First-principles data

Formula & Symmetry & Method & Result \\
\hline
MnCrO3 & P-1, triclinic & r2SCAN+U & largest phonon frequency in the Brillouin zone 704 cm-1; highest Γ-point LO phonon wavenumber 694 cm-1; phonon band center 396 cm-1; Debye temp. (from avg. phonon frequency) 759 K; largest gap in the vibrational density of states (VDOS) 10 cm-1; zero-point vibrational energy 73.6 meV/atom \\
KNaNbOF5 & Pna2_1, orthorhombic & r2SCAN & largest phonon frequency in the Brillouin zone 959 cm-1; highest Γ-point LO phonon wavenumber 959 cm-1; phonon band center 269 cm-1; Debye temp. (from avg. phonon frequency) 517 K; largest gap in the vibrational density of states (VDOS) 290 cm-1; zero-point vibrational energy 50.1 meV/atom \\
MgHgCd2S4 & I-42m, tetragonal & r2SCAN+rVV10 & largest phonon frequency in the Brillouin zone 375 cm-1; highest Γ-point LO phonon wavenumber 375 cm-1; phonon band center 188 cm-1; Debye temp. (from avg. phonon frequency) 360 K; largest gap in the vibrational density of states (VDOS) 40 cm-1; zero-point vibrational energy 34.9 meV/atom \\
ScGe3 & Cmcm, orthorhombic & r2SCAN & largest phonon frequency in the Brillouin zone 261 cm-1; phonon band center 162 cm-1; Debye temp. (from avg. phonon frequency) 310 K; largest gap in the vibrational density of states (VDOS) 0 cm-1; zero-point vibrational energy 30.1 meV/atom; constant-volume specific heat (Cv, 298 K) 0.359 kJ/(kg K) \\
Ba2B2O5 & P-1 & r2SCAN & largest phonon frequency in the Brillouin zone 1469 cm-1; highest Γ-point LO phonon wavenumber 1468 cm-1; phonon band center 471 cm-1; Debye temp. (from avg. phonon frequency) 903 K; largest gap in the vibrational density of states (VDOS) 207 cm-1; zero-point vibrational energy 87.5 meV/atom \\
CuPtRhS4 & Imma, orthorhombic & r2SCAN & largest phonon frequency in the Brillouin zone 389 cm-1; phonon band center 246 cm-1; Debye temp. (from avg. phonon frequency) 473 K; largest gap in the vibrational density of states (VDOS) 28 cm-1; zero-point vibrational energy 45.8 meV/atom; constant-volume specific heat (Cv, 298 K) 0.313 kJ/(kg K) \\
Zr(SO4)2 & Pnma & r2SCAN & largest phonon frequency in the Brillouin zone 1359 cm-1; highest Γ-point LO phonon wavenumber 1359 cm-1; phonon band center 525 cm-1; Debye temp. (from avg. phonon frequency) 1008 K; largest gap in the vibrational density of states (VDOS) 343 cm-1; zero-point vibrational energy 97.7 meV/atom \\
MgSnAsP & I212121 & r2SCAN+rVV10 & largest phonon frequency in the Brillouin zone 373 cm-1; highest Γ-point LO phonon wavenumber 373 cm-1; phonon band center 204 cm-1; Debye temp. (from avg. phonon frequency) 391 K; largest gap in the vibrational density of states (VDOS) 18 cm-1; zero-point vibrational energy 37.9 meV/atom \\
V2SiO5 & Fddd, orthorhombic & r2SCAN+U & largest phonon frequency in the Brillouin zone 1066 cm-1; highest Γ-point LO phonon wavenumber 1042 cm-1; phonon band center 452 cm-1; Debye temp. (from avg. phonon frequency) 867 K; largest gap in the vibrational density of states (VDOS) 246 cm-1; zero-point vibrational energy 84.0 meV/atom \\
TaMnFeSn & F-43m, cubic & r2SCAN & largest phonon frequency in the Brillouin zone 254 cm-1; phonon band center 168 cm-1; Debye temp. (from avg. phonon frequency) 323 K; largest gap in the vibrational density of states (VDOS) 21 cm-1; zero-point vibrational energy 31.3 meV/atom; constant-volume specific heat (Cv, 298 K) 0.229 kJ/(kg K) \\
NiAs-type TiAs & - & r2SCAN & largest phonon frequency in the Brillouin zone 292 cm-1; phonon band center 199 cm-1; Debye temp. (from avg. phonon frequency) 381 K; largest gap in the vibrational density of states (VDOS) 0 cm-1; zero-point vibrational energy 37.0 meV/atom; constant-volume specific heat (Cv, 298 K) 0.374 kJ/(kg K) \\
SnBrCl & Pnma & r2SCAN+rVV10 & largest phonon frequency in the Brillouin zone 248 cm-1; highest Γ-point LO phonon wavenumber 248 cm-1; phonon band center 107 cm-1; Debye temp. (from avg. phonon frequency) 205 K; largest gap in the vibrational density of states (VDOS) 9 cm-1; zero-point vibrational energy 19.9 meV/atom \\